First-principles data

## Ga adatom on a free-standing 1T-PtS$_{2}$ monolayer with a nearest-neighbour S divacancy across the layer, one vacancy in the top and one in the bottom face, at its deepest site
r2SCAN+rVV10 results
distance of the atom from the monolayer mid-plane: 1.13 Å
atoms-in-molecules (AIM) charge on Ga: 0.83 e
Hirshfeld spin moment of Ga: 0.09 μ_B
total magnetic moment: 1 μ_B
closest Ga–Pt distance: 2.35 Å

## zinc and hafnium co-doped AlN, hexagonal BN-like polymorph with planarity enforced, 4.17% and 4.17% of cation sites respectively, stress-free, one quasi-random Al44Zn2Hf2N48 cell
HSE06 on r2SCAN+rVV10 geometries results
remark: not checked against measurements
ΔE vs. wurtzite (B4): 201.3 meV per formula unit

## amorphous HfSiO4, reaction Si-O + H2 → Si-H + H-O of one molecule with one Si-O bond, at one 1.61 Å bond picked as typical, with the attacked Si bonded to 4 O, and the leaving O to 2 Si at an angle of 136° to the bond
PBE0-D3(BJ) on r2SCAN+rVV10 geometries results
remark: barely checked against measurements; a learned potential made the glass; probably about 0.2 eV too low, to judge by coupled cluster on molecules; the search is unsure in glasses with a metal; the highest of 2 saddles; the attacked bond doesn't fully break; a higher saddle may lie on the way
barrier height ΔE‡ relative to the infinitely separated molecule and glass: 2.55 eV
ΔE‡ relative to the molecule's lowest minimum beside the bond: 2.63 eV

## amorphous In-Zn-O with In:Zn = 1:5, O atom (bonded to 4 Zn; 3.78 Å from the defect) at an O vacancy holding two H (charge +2; as one H on metal and a hydroxyl; the missing O was bonded to 3 In; nearest metals In at 2.1 Å, In at 2.2 Å, In at 2.9 Å, Zn at 3.5 Å and In at 3.6 Å)
r²SCAN results
remark: not checked against measurements; a learned potential made the glass; without the cell's charged background, about 0.2 eV higher per unit of positive charge; with the core hole its sign may differ
O 1s binding energy shift without final-state effects, relative to the O average in the defect-free film: 0.31 eV
initial-state O 1s core-level binding energy shift relative to the same atom in the defect-free structure: 0.17 eV

## otherwise clean Si(001)-2×1, reaction SiH2Cl* → SiH2* + Cl* (decomposition of an adsorbed fragment; the group's Cl moves to a surface Si atom that is three or more bonds from its site, and its Si atom bonds to a surface Si atom that is two bonds from its site) at the two atoms of one dimer (Si-SiH2Cl and Ge-Cl), 2.36 nm² cell
transition-state theory on RPBE//r2SCAN+rVV10 results
remark: r2SCAN+rVV10 missed its lab check on barriers; a lower path may exist; a state with two lone dangling bonds may have a lower, spin-polarized form
log10[k(400 °C)/s⁻¹]: 5.8
log10[k(600 °C)/s⁻¹]: 7.1
log10[k(800 °C)/s⁻¹]: 8.0
log10[k(1000 °C)/s⁻¹]: 8.6

## amorphous InGaZnO$_{4}$, Zn atom (neighbours O at 1.94, 2.00, 2.03 and 2.09 Å; H at 1.72 Å; nearest metal Zn at 2.85 Å; 1.72 Å from the defect) at interstitial H (charge 0; as H on metal; nearest metals Zn at 1.7 Å, In at 2.1 Å, In at 2.7 Å, In at 3.1 Å and Ga at 3.3 Å)
r²SCAN results
remark: a learned potential made the glass; the structure isn't a minimum in HSE06; the isotropic part lacks core polarization; this form is never the stable one in HSE06
isotropic value of the ⁶⁷Zn hyperfine A tensor: -33.6 MHz
smallest-magnitude principal component of the zinc-67 hyperfine interaction: -19.6 MHz
⁶⁷Zn hyperfine principal value (intermediate in magnitude): -32.2 MHz
principal value of A(⁶⁷Zn) with the largest magnitude: -48.9 MHz

## amorphous In-Ga-Zn-O (In:Ga:Zn = 1:3:6), Ga atom (bonded to 4 O; 1.82 Å from the defect) at an O vacancy (charge +2; the missing O was bonded to 2 Ga and 1 Zn; nearest metals Ga at 1.8 Å, Zn at 2.0 Å, Ga at 2.7 Å, Zn at 3.0 Å and Zn at 3.5 Å)
r²SCAN results
remark: such values missed their lab check; a learned potential made the glass; includes a lasting rearrangement of the glass
C_Q(⁷¹Ga): -22.2 MHz
EFG tensor asymmetry: 0.12

## homogeneous gas reaction MoO2F2 + HCl → MoO(OH)ClF2 (addition route)
ωB97M-V//ωB97X-D3(BJ) results
remark: not checked against measurements; part of the path wasn't followed, so the barrier may be higher
enthalpy barrier at 298 K with respect to the free reactants on the singlet potential energy surface: 53.3 kJ/mol

## BPSG (Si$_{28}$B$_{6}$P$_{4}$O$_{75}$ model, Si:B:P = 14:3:2), reaction P-O + HF → P-F + H-O of one molecule with one P-O bond, at one 1.56 Å bond picked as typical, with the attacked P bonded to 4 O, and the leaving O to 1 P and 1 Si at an angle of 151° to the bond
PBE0-D3(BJ) on r2SCAN+rVV10 geometries results
remark: the glass is a bond-switching model; the highest of 3 saddles; the H passes by way of another atom; a higher saddle may lie on the way
calculated supercell bandgap at the Γ point in the transition state: 7.56 eV

## monoclinic HfO2 [P21/c], Co on Hf's site, charge -2, spin 3/2, about C1 symmetry, nucleus: O with 3 Hf at 2.09 to 2.20 Å and 1 Co at 2.27 Å, 2.27 Å from the atom with the most spin
PBEsol on HSE06 geometries results
isotropic ¹⁷O HFCC: -9.69 MHz
electron–nuclear dipolar coupling constant T for ¹⁷O (A∥ = A$_{iso}$ + 2T): -3.10 MHz
C$_{Q}$(¹⁷O): 0.50 MHz
Voronoi spin population of the atom: 0.047 electrons

## amorphous SiO2 with 4.1 OH per nm², reaction [CH3O3S]* + Ru(tmm)(CO)3 → [CH3O3S]Ru(tmm)(CO)2* + CO (Ru(tmm)(CO)3 = tricarbonyl(trimethylenemethane)ruthenium) at a full inhibitor layer of methanesulfonic acid (bound by MeSO3H + OH* → CH3SO3* + H2O; 3.4 per nm²), less one molecule per cell,, 1.45 nm² cell, gas at 10 Pa
transition-state theory on rev-vdW-DF2//r2SCAN+rVV10 results
remark: not checked against measurements; an unconfirmed saddle; one patch of a glass that a learned potential made; the slab has a lower form; with estimated vibrations
lg(r$_{net}$ / s⁻¹) per site, competing pathways excluded, T = 150 °C: -17.5
lg(r$_{net}$ / s⁻¹) per site, competing pathways excluded, T = 250 °C: -14.5
lg(r$_{net}$ / s⁻¹) per site, competing pathways excluded, T = 350 °C: -12.4

## hydrogen-covered (0001) face of 4H-SiC with bilayer-high surface steps, reaction SiH2Cl2(g) + H* → SiH2Cl* + HCl(g) (exchange with a surface group; the two bonds swap partners) at a surface C atom at a step's edge, 2.62 nm² cell
r2SCAN+rVV10 results
length of the newly formed Si-C bond in the product: 1.90 Å